First-principles data

With LAK on r2SCAN geometries, we obtain for diamond-structure Si (Fd-3m) in which Mn replaces 0.781% of the atoms (N_Mn = 3.9×10²⁰ cm⁻³) (neutral dopants arranged periodically, fixed undoped r2SCAN cell, without spin-orbit interaction) (remark: not checked against measurements; the valence band edge is ill-defined) a doping-induced shift of the lowest level of the split valence band edge (majority spin) of -0.133 eV, a majority-spin spectral weight of the lowest VBM sublevel of 77 %, a doping-induced valence-band-edge shift ΔE_v for the second-lowest split component (majority spin) of 0.755 eV and a spectral weight of the next-to-lowest majority-spin level formed by the splitting of the top of the valence band of 21 %.